{"compound": "BaSm2O4", "space_group": "Pnma", "method": "r2SCAN meta-GGA", "formation enthalpy [eV/atom]": -3.48}
{"compound": "MnAuO3", "space_group": "P21/m", "system": "at 600 K", "method": "r2SCAN+U", "frequency at 50% cumulative lattice thermal conductivity [cm^-1]": 64, "frequency at 90% cumulative lattice thermal conductivity [cm^-1]": 227}